Simulation summary

formula, symmetry, method, remark, result
CuV3N, Pm-3m, HSE06 hybrid DFT, without LO-TO splitting, top optical phonon 787 cm-1
La3AsOS2, C2/m, DFT (PBEsol), -, energy of formation -2.25 eV/atom